Simulation summary

Within r²SCAN, an additional F atom in a-Ti₄₇N₃₃O₂₀ (in one cell, at the most stable site, with nearby atoms Ti 1.95, Ti 2.02, O 2.51 Å away) (remark: a most stable site has a host atom moved to another place, and a lower one may have been missed; a learned potential made the glass) is found to have a net Bader charge of the fluorine atom of -0.77 e, a F partial volume (approx.) of 2.7 Å³, a Δμ_cell from adding F of 0.04 μ_B and a maximum host-atom displacement (O atom) of 1.66 Å.
Within r2SCAN on rescaled RPBE geometries, Br trapped at a vacancy in Co (Fm-3m) (ferromagnetic, Br next to 12 Co, including the vacancy's formation, Br taken from Br2 gas) (remark: not checked against measurements; this functional tends to overestimate metals' moments) is found to have a solution energy without ZPE correction of 3.55 eV and a solution energy including RPBE zero-point energy of 3.55 eV.
Within r²SCAN, C-site Si in cubic NbC (Fm3̄m, no. 225) (remark: not checked against measurements) is found to have a dissolution energy of Si with bulk Si and diamond as reference states of 3.37 eV.
one O adatom on adsorbate-free wurtzite ZnO(101̄0) was studied in r2SCAN+rVV10, where its nearest-neighbor O distance at the lowest-energy site equals 1.51 Å, its z_ad − z_top(clean) at the lowest-energy site equals 1.15 Å, its Bader charge at the preferred adsorption site equals -0.58 e and its magnitude of the Hirshfeld atomic spin population N↑ − N↓ of the adatom at the minimum-energy site equals 0.00 μ_B.
the gas-phase dissociation Pt(OH)(dmap) → Pt(OH) + dmap (dmap: 1-dimethylamino-2-propoxo) was studied in r2SCAN-D4//ωB97X-D3(BJ) (remark: not checked against measurements), where its bond strength (BDE, 0 K) equals 3.96 eV.
Dissolved K in Au (Fm-3m) was studied in optB86b-vdW on r2SCAN geometries (remark: the same calculation in r2SCAN missed its lab check on differences between solutes), where its equilibrium activation enthalpy of vacancy-assisted diffusion, with its most stable site as the zero of energy equals 0.77 eV.
Within DD-RSH-CAM, interstitial Ti in Si2CN4 (Aea2) is found to have a nearest-neighbour Ti–N distance, charge state +3 of 2.11 Å, a nearest-neighbour Ti–N distance, charge state +2 of 2.22 Å, a nearest-neighbour Ti–N distance, charge state +1 of 2.00 Å, a nearest-neighbour Ti–N distance, charge state 0 of 2.01 Å, a nearest-neighbour Ti–N distance, charge state -1 of 2.06 Å and a nearest-neighbour Ti–C distance, charge state -2 of 2.01 Å.
Within TASK on r2SCAN geometries, InSb (F-43m) with Sn replacing 3.12% of the In atoms (4.5×10²⁰ cm⁻³) (periodic array of neutral dopants, at the undoped r2SCAN+rVV10 lattice, no spin-orbit coupling) (remark: not checked against measurements) is found to have a carrier group velocity at the Fermi surface divided by that of the pristine host band, corrected for the array's zone folding of 1.07, a spectral weight of the unfolded band at the Fermi surface of 92 %, a Sn character of the band at the Fermi surface of 8.1 % and a replaced-atom character of the undoped band at the Fermi surface of 1.5 %.
Within LC-ωPBE-D3(BJ)/SMD//B3LYP-D4, Ge–Ge bond scission in the Ge model cluster GeH₂(GeH₃)–GeH₃ by F⁻(aq) (2 further explicit waters, etchant at 1 mol/L, direct path with no adduct) (remark: this method missed its lab check; no saddle was found, so a constrained structure stands in for it; in ωB97M-V/SMD it lies below a neighboring minimum, so is no barrier from that side) is found to have a TS1 Gibbs energy minus the sum of the isolated reactant Gibbs energies (Ge-F formation, Ge-Ge scission, T = 25 °C) of 141.1 kJ mol⁻¹.
the reactant complex of the gas-phase ligand exchange Nb((CH3)3CN)(N(CH3)2)3 + Al(CH3)2Cl → Nb((CH3)3CN)(N(CH3)2)2Cl + Al(N(CH3)2)(CH3)2 (singlet) was studied in PBE0-D3(BJ)//ωB97X-D3(BJ) (remark: not checked against measurements), where its enthalpy relative to the separated reactants at 298 K equals -149.7 kJ mol⁻¹.
The ligand transfer F* + Ti(NMe2)4 → NMe2* + TiF(NMe2)3, which hands NMe2 to a top Hf atom (originally bonded to 6 F) on HfF4(100) (1.52 nm² cell) was studied in r2SCAN+rVV10 (remark: not checked against measurements), where its energy of the most strongly bound state found relative to the separated reactants equals -2.68 eV and its reaction energy from the most strongly bound state found to the separated products equals 2.07 eV.
Si-site P adjacent to a Si monovacancy in 4H-SiC (on the hexagonal site of Si and the quasi-cubic site of Si, net spin 3 μB at charge 0 and 2 μB at charge -1, in a metastable form at charge 0) was studied in DD-r2SCAN, where its ΔQ in the one-dimensional configuration coordinate diagram (0/-1) equals 0.77 amu^½ Å and its largest single-atom relaxation between charge states 0 and -1 equals 0.09 Å.
the surface reaction MoO(C₆H₆)_ads → MoO_ads + C₆H₆_ads over Mo(321) was studied in harmonic transition-state theory on RPBE//rev-vdW-DF2 (remark: an adsorbate's ring lies on the surface, and has nearly left its metal; no saddle was found on the path), where its log10 k_f(200 °C) in s⁻¹ equals 9.6, its log10 k_f(300 °C) in s⁻¹ equals 10.4 and its log10 k_f(400 °C) in s⁻¹ equals 11.0.
Vacancy-mediated migration of Na in cubic ScAl (Pm3̄m, no. 221) (on Sc's site, paired with a vacancy of Sc) was studied in PBEsol on r2SCAN geometries (remark: not checked against measurements; the whole cell distorts, so it may depend on the cell's size; an upper bound; activation energies built on it missed their lab check), where its 3D migration barrier equals 1.75 eV and its peak energy of the highest impurity–vacancy exchange step, measured from the most strongly bound impurity–vacancy pair equals 1.15 eV.
tmm ligand loss from adsorbed Ru(tmm)(CO)₃, giving Ru(CO)₃* + tmm* on Ru(101̄5) precovered with 11.8 H per nm² (1.69 nm² cell, tmm: trimethylenemethane) was studied in harmonic transition-state theory on rev-vdW-DF2 (remark: this method missed its lab check on clean surfaces' barriers; a ligand is bound by another atom than usual; may be too fast, as any rise to the separated fragments isn't counted), where its log10 k_f(200 °C) in s⁻¹ equals 5.4, its log10 k_f(300 °C) in s⁻¹ equals 6.9 and its log10 k_f(400 °C) in s⁻¹ equals 7.9.
Within HSE06+D3(BJ)//r2SCAN+rVV10, Sn_6 on ML 1T-HfS₂ (unreacted with the surface) (remark: the same calculation in r2SCAN+rVV10 missed its lab check; the program warned about an electronic state) is found to have a relative energy of the upright or heaped isomer with respect to the flat-lying isomer of -0.39 eV.